{"compound": "titanium orthosilicate", "space_group": "P2", "system": "(001) in-plane biaxial strain of +3.6%", "method": "r²SCANh", "computed lowest direct bandgap [eV]": 4.947}
{"compound": "CuInSn₂", "space_group": "P6̄m2", "method": "MACE-MPA-0 (machine-learned potential)", "remark": "without LO-TO splitting", "ω_max(Γ) [cm⁻¹]": 151}
{"compound": "In₂SeS", "space_group": "P6̄m2", "method": "SevenNet-l3i5+D3(BJ) (machine-learned potential)", "lowest q = 0 optical phonon frequency ν_opt (minus sign if imaginary) [cm⁻¹]": 18.99}
{"compound": "lithium thiophosphate", "space_group": "I4̄2m", "method": "DFT-r2SCAN", "atomic volume [Å³ per atom]": 19.5}